{"formula": "MoSeTe", "sg": "P-3m1, No. 164", "case": "(0001) in-plane biaxial strain of +2%", "xc": "GW (G0W0@PBE)", "remark": "doubtful", "calculated band gap [eV]": 0.7}
{"formula": "tin zinc sulfide (SnZnS2)", "sg": "P4/mmm, No. 123", "xc": "LDA", "volume per atom [Å³ per atom]": 18}